Compound	Case	Theory	Remark	Thermodynamic transition level ε(+1/0) relative to the valence band maximum of amorphous SiO₂ [eV]	E_CBM(a-SiO₂) − ε(+1/0) [eV]
an O vacancy near the interface of SiO2 on Si3N4 (model 2)	4.2 Å into the amorphous SiO2 from interface 1, at a site bonded to 2 Si	HSE06	one site in one model; one charge is only metastable; this method missed its lab check	0.44	7.03